DFT results

PBE+D3(BJ) run on beta-InSe [P63/mmc] finished: G_VRH = 13.82 GPa, E_Hill = 35.31 GPa, E − E(P-6m2) = 1.59 meV atom⁻¹
MACE-MPA-0 (machine-learned potential) run on AlInO3 [R3c] finished: G_VRH = 91.25 GPa, E_Hill = 231.6 GPa, C11 = 344.3 GPa, C12 = 148.2 GPa, C13 = 84.70 GPa, C33 = 231.5 GPa
PBE+D3(BJ) run on ISbZn2 [P3m1] (remark: doubtful) finished: G_VRH = 5.50 GPa, E_Hill = 15.52 GPa, C11 = 51.75 GPa, C12 = 46.01 GPa, C13 = 9.32 GPa, C33 = 44.89 GPa
PET-OMAD-S+D3(BJ) (machine-learned potential) run on BaNa2S2 [P-3m1] finished: G_VRH = 21.21 GPa, E_Hill = 54.04 GPa, C11 = 67.14 GPa, C12 = 25.12 GPa, C13 = 28.56 GPa, C33 = 59.83 GPa
DFT-PBE run on MgO2Zn [Pmn2_1] finished: G_VRH = 37.22 GPa, E_Hill = 100.6 GPa
DFT-PBE run on cubic diamond (C) finished: G_VRH = 518.4 GPa, E_Hill = 1113 GPa, C11 = 1052 GPa, C12 = 125.6 GPa, C44 = 558.7 GPa; vs lab value: shear modulus = 535.7 GPa (diamond), Young's modulus = 1000 GPa (diamond, type IIa), C11 = 1076 GPa (diamond, 300 K), C12 = 125.2 GPa (diamond), C44 = 576 GPa (diamond, single crystal, 298 K, adiabatic)
PET-MAD-S 1.6 (machine-learned potential) run on BiCs2H6Rb [Fm-3m] finished: G_VRH = 9.53 GPa, E_Hill = 23.80 GPa, C11 = 37.01 GPa, C12 = 5.14 GPa, C44 = 6.67 GPa, Poisson's ratio from the Hill-averaged bulk and shear moduli = 0.248
SevenNet-l3i5+D3(BJ) (machine-learned potential) run on CaMg2N2 [P-3m1] finished: G_VRH = 75.47 GPa, E_Hill = 185.6 GPa, C11 = 220.0 GPa, C12 = 74.86 GPa, C13 = 60.44 GPa, C33 = 200.0 GPa